DFT results

Experimentally, VB (Cmcm) has a density of 5.44 g/cm³ (CrB type, pycnometry). r2SCAN gives CrB-type VB a density of 5.72 g/cm³, an energy above competing phases of -56 meV/atom, a cohesive energy of 6.33 eV/atom and a states at Fermi level of 0.28 per eV per atom.

vdW-DF-cx gives orthorhombic La2GeTe7 [Cmm2] a density of 6.72 g/cm³, an energy above competing phases of 30 meV/atom and a states at Fermi level of 0.33 per eV per atom.

r2SCAN gives monoclinic K2Se5 [C2/m] a density of 3.94 g/cm³, an energy above competing phases of 27 meV/atom and a cohesive energy of 2.71 eV/atom.

Experiment gives PbTe (Fm-3m) a cohesive energy of 465 kJ/mol (heats of formation). Experiment gives PbTe (cubic, Fm-3m) a density of 8.164 g/cm³ (298 K). r2SCAN+rVV10 gives hexagonal PbTe [P63/mmc] a density of 8.07 g/cm³, an energy above competing phases of 21 meV/atom and a cohesive energy of 3.27 eV/atom.